DFT results

* monoclinic Fe₃AsP₂ (P2₁/c): DFT-r2SCAN density 6.94 g/cm³, energy above competing phases 23 meV/atom, cohesive energy 4.26 eV/atom, states at Fermi level 0.13 per eV per atom
* hexagonal intermetallic La₂In (P6₃/mmc): DFT-r2SCAN formation energy -0.5 eV/atom
* orthorhombic intermetallic NdMg₂Ni (Cmcm): DFT-r2SCAN formation energy -0.2 eV/atom
* orthorhombic intermetallic LuNiSn (Pnma): DFT-r2SCAN volume 19 Å³/atom
* La2Pt2InGe2Sb (Immm): DFT-r2SCAN magnetic moment 0.0 μB/atom
* tetragonal intermetallic BaLaIr₄Sn₄ (P4mm): DFT-PBE magnetic moment 0.0 μB/atom
* Ba–O center in GaN: HSE06 momentum matrix elements and transition energies radiative electron capture coefficient 1.74 10⁻¹³ cm³/s
* lithium-doped CuBr with a dopant concentration of 10^15.1 cm⁻³, grown at 200 °C and anion share 1: HSE (33% exact exchange) defect energies in mass action (remark: a lower limit) log10 of the solubility per cm³ 21.50